Computed values

Calculations on ScRhB (P-62m) with r2SCAN yield a rigidity modulus of 113 GPa and a Young's modulus of elasticity of 283 GPa. Calculations on MnHf2S4 (Fd-3m) with r2SCAN yield a rigidity modulus of 25 GPa and a Young's modulus of elasticity of 69 GPa. Calculations on Li4Mn8Fe3GaO16 (P-4m2) with r2SCAN+U yield a rigidity modulus of 32 GPa and a Young's modulus of elasticity of 87 GPa. With r2SCAN, we obtain for AuZn (P213) a rigidity modulus of 23.6 GPa and a Young's modulus of elasticity of 66.8 GPa.